{"formula": "rhombohedral As2 S6 Ti3", "sg": "R-3m, #166", "case": "element: As", "xc": "r²SCAN+rVV10", "Vzz(As) [10²¹ V/m²]": -5.38, "As quadrupolar asymmetry parameter ηQ": 0.00, "⁷⁵As quadrupole coupling constant [MHz]": 40.5, "⁷⁵As NQR frequency [MHz]": 20.2}